| Compound | Symmetry | Case | Theory | Result |
|---|---|---|---|---|
| BiLa2Te2Y | C2 | - | HSE06 | DOS within ~0.4 eV of EF 0.451 states/eV per atom; formation energy referenced to the Immm phases of Y3BiTe2 and La3BiTe2 9.703 meV per atom |
| GaN2SZr4 | P-6m2 | Hf dopant on a Zr site (site 2 of 2), 1 in 16 | r2SCAN+SOC | DOS within ~0.4 eV of EF 0.384 states/eV per atom |
| C5Ti4W4 | R3m | O dopant on a C site (site 2 of 3), 1 in 10 | r2SCAN+D3(BJ) | DOS within ~0.4 eV of EF 0.474 states/eV per atom |
| C4HfNbTa6 | Cm | - | LDA | DOS within ~0.4 eV of EF 0.462 states/eV per atom |